Formula & Case & Theory & Remark & C_Q(¹⁷O) [MHz] & Quadrupolar asymmetry parameter η$_Q$ \\
\hline
amorphous InGaZnO4 & O atom (bonded to 1 In, 1 Ga and 1 Zn; 3.63 Å from the defect) at interstitial H (charge -1; as H on metal; nearest metals Zn at 1.7 Å, Ga at 1.8 Å, Zn at 2.7 Å, Ga at 2.9 Å and Zn at 3.0 Å) & DFT (r2SCAN) & such values missed their lab check; a learned potential made the glass; usually not the lowest form at this charge; the sign means little, as η is near 1 & 5.41 & 0.99 \\